Calculated properties

Formula & Symmetry & Method & Remark & Theoretical energy gap [eV] & expt. \\
\hline
Mg₂N₄SbTm & No. 13 & HSE06 & 4f levels left out & 3.3 & - \\
Li2AgAlAs2 & I-42d & r2SCAN+rVV10 & - & 1.3 & - \\
GaIrNd₂O₆ & No. 14 & HSE06 & 4f levels left out & 3.2 & - \\
lanthanum(III) selenide (La₂Se₃) & No. 167 & HSE06 & - & 3.1 & La2Se3 (I-43d): band gap 2.3 eV \\
Ga₄Ni₃Sb & No. 160 & r2SCAN & - & 0.0 & - \\
In₁₁O₂₆Rb₁₂Sc₃ & No. 146 & DD-r2SCANH with spin-orbit coupling & - & 3.8 & - \\
LiMo₆Na₃Se₈ & No. 2 & HSE06 & - & 1.8 & - \\
AuN₂Ta & No. 2 & HSE06 & - & 1.2 & - \\
GdMg11TiSi11O36 & Pm & HSE06 & - & 3.3 & - \\
ordered Sn₀.₅Ge₀.₅F₂ & No. 39 & HSE06 & - & 5.1 & - \\
ordered In₁.₂₅Ga₀.₇₅O₃ & No. 194 & HSE06 & - & 3.0 & - \\
Mg₂Nb₃O₂₀Pb₄Sb & No. 7 & r2SCAN & - & 0.2 & - \\